Simulation summary

Crystal; Symmetry; System; Method; Remark; Calculated band gap [eV]; experimental value
tetragonal Pr2Fe2O3Se2; I4/mmm; -; r²SCAN; -; 0.00; -
tetragonal La2Pt2PAsO2; P4mm; -; r²SCAN; -; 0.00; -
cubic PdCuZnAl intermetallic; F-43m; (110) slab, 4.2 Å film; HSE06; -; 0.00; -
zinc-blende InSb; F-43m; -; r²SCAN; doubtful: the gap is so narrow that the bands may be crossed or inverted; 0.02; band gap 0.18 eV (zincblende, 298 K)
Ti2MoGe6; C222; -; HSE12; -; 0.00; -
monoclinic Y4Ag4Se3STe4; Cm; -; HSE06; -; 2.36; -
tetragonal BaSr8Ca4 intermetallic; I4/m; (100) slab, 22.1 Å film; HSE06; -; 0.00; -
tetragonal Y4ScCu5 intermetallic; P4/mmm; (110) slab, 4.8 Å film; HSE06; -; 0.00; -
monoclinic Bi3SbO6; Pc; -; GW (G0W0@r2SCAN); -; 2.77; -
rhombohedral CaCuZnAl intermetallic; R3m; (11-20) slab, 8.5 Å film; PBEsol; -; 0.00; -
triclinic MgCd2Te2Se; P1; -; r2SCAN0; -; 2.92; -
tetragonal radium zirconium oxide (Ra2ZrO4); I4/mmm; (100) slab, 10.5 Å film; HSE06; -; 3.15; -
cubic chromium tin sulfide (Cr4SnS8); F-43m; (001) slab, 5.0 Å film; HSE06; -; 1.16; -
orthorhombic Ru2CuAl3 intermetallic; Pmma; (001) slab, 12.6 Å film; HSE12s; -; 0.00; -
tetragonal titanium indium antimonide (Ti5In2Sb); I4/mmm; -; PBEsol; -; 0.00; -
orthorhombic LaYIrGa intermetallic; Amm2; (010) slab, 4.2 Å film; HISS; -; 0.00; -